First-principles data

Cd2SeTe (P3m1), +1.5% shear strain between [0001] and [11-20] by r²SCAN => computed band gap E_g 0.66 eV
Ba2ScMoO6 (No. 225) by MS-PBEl => DOS within ~0.2 eV of E_F 0.340 states/eV per atom
perovskite KNiF3 by r²SCAN => unit-cell parameter a 3.994 Å, crystal density 4.035 g/cc, average nearest-neighbor distance 2.162 Å, shortest K–X distance (X in the first shell) 2.824 Å, longest K bond length in the first coordination shell 2.824 Å [measured: a = 4.01 Å (cubic, single crystal, 275 K, X-ray Bond technique), density = 3.99 g/cm³ (perovskite)]
Co3NiAl2 (No. 8), (100) plane strained biaxially by +1.6% by optB88-vdW => DOS within ~0.2 eV of E_F 1.156 states/eV per atom, spin polarization near E_F -45.03 %, highest spin moment of any atom 1.135 μ_B